Ti2HfSi2 [#127]
functional: r²SCAN
nearest neighbours (Si–Si): 2.41 Å
nearest neighbours (Ti–Si): 2.61 Å
nearest neighbours (Hf–Si): 2.72 Å

Ag2In8Sn [P-1]
functional: r²SCAN
elastic constant (C11): 47.7 GPa
elastic constant (C12): 34.5 GPa
elastic constant (C13): 43.9 GPa
elastic constant (C22): 56.4 GPa
elastic constant (C23): 42.3 GPa
elastic constant (C33): 60.3 GPa

Ga3SmK3B12S12I [#182]
functional: r²SCAN
mean electron mass: 1.00 m_e

La4B3C4 [#10]
functional: r²SCAN
bulk modulus: 93 GPa

W2Te3Se [#187]
functional: r2SCAN+rVV10
elastic constant (C11): 155 GPa
elastic constant (C12): 29.0 GPa
elastic constant (C13): 11.3 GPa
elastic constant (C33): 45.9 GPa
elastic constant (C44): 18.2 GPa

Co [Im-3m]
functional: r²SCAN
states at the Fermi level: 0.93 per eV per atom

Pt4Co2Fe3 [#12]
functional: r²SCAN
remark: metallic, and in good metals electrons carry most of the heat
bulk over shear modulus: 2.73
longitudinal sound speed: 4.70 km/s
transverse sound speed: 2.33 km/s
mean sound speed: 2.61 km/s
Debye temperature: 327 K
minimum lattice thermal conductivity: 0.92 W/(m K)

TiHf3N4 [#166]
functional: r²SCAN
bulk modulus: 277 GPa

Fe4Co4Ca5Sr3O24 [#1]
functional: HSE
sizes of the largest moments within atomic spheres (Fe): 3.44 μB
sizes of the largest moments within atomic spheres (Co): 2.80 μB
sizes of the largest moments within atomic spheres (O): 0.22 μB

Zn15Au4Ag [#123]
functional: r²SCAN
nearest neighbours (Zn–Zn): 2.73 Å
nearest neighbours (Au–Zn): 2.74 Å
nearest neighbours (Ag–Zn): 2.76 Å

Au2CaF8 [#97]
functional: r²SCAN
distance to the next valence band: 0.05 eV

LiAlS2O8 [#12]
functional: r²SCAN
electrons per atom (filled shells, Al 3p): 0.8
band centre from the valence band top (filled shells, Al 3p): -7.12 eV
electrons per atom (filled shells, S 3p): 1.2
band centre from the valence band top (filled shells, S 3p): -6.66 eV
electrons per atom (filled shells, O 2p): 4.9
band centre from the valence band top (filled shells, O 2p): -3.31 eV